MgCdZnO3 (space group P3m1); revPBE+D3(BJ) (remark: doubtful: it includes the strain energy of another functional's geometry); formation enthalpy: -1.58 eV per atom
Tb2Ni2In (space group P4/mbm); DFT (PBE); formation enthalpy: -0.51 eV per atom
HfZr2NbSi4 (space group Pmm2); DFT (PBEsol); formation enthalpy: -0.55 eV per atom
Bi2O3 (space group P-3m1); MS2 (remark: doubtful: it includes the strain energy of another functional's geometry); formation enthalpy: -1.10 eV per atom; vs observed: Bi2O3 (P21/c): formation enthalpy -573.9 kJ/mol
W3TiSe6Te2 (space group Pmm2); MACE-MPA-0 (machine-learned potential) (remark: doubtful: it includes the strain energy of another functional's geometry); formation enthalpy: -0.53 eV per atom
ordered In0.5Ga0.5Sb (space group Pmc21); WC (remark: doubtful: it includes the strain energy of another functional's geometry); formation enthalpy: -0.06 eV per atom
Ag2PbGeSe4 (space group I-4); DFT (PBE); formation enthalpy: -0.24 eV per atom
Pb2SnTiO6 (space group Pmm2); DFT (PBEsol); formation enthalpy: -1.91 eV per atom
TiFeTe4 (space group P2/m); DFT (PBEsol) (remark: not the ground state); formation enthalpy: -0.36 eV per atom
BeZnSeTe (space group R3m); DFT-LDA; formation enthalpy: -0.42 eV per atom
Sr2HfZrO6 (space group P4/mmm); r2SCAN meta-GGA (remark: doubtful: it includes the strain energy of another functional's geometry); formation enthalpy: -3.66 eV per atom
SnZnO2 (space group P4mm); PBE+D3(BJ); formation enthalpy: -1.13 eV per atom
Sc2InAlO6 (space group P-6m2); DFT (PBEsol); formation enthalpy: -2.91 eV per atom
Mn7HgO12 (space group R-3); PBE+U; formation enthalpy: -1.80 eV per atom
ordered NiGa0.5Al0.5 (space group Fm-3m); PET-OMat-S (machine-learned potential); formation enthalpy: -0.51 eV per atom
CrMnTe2 (space group P-3m1); DFT (PBEsol); formation enthalpy: 0.02 eV per atom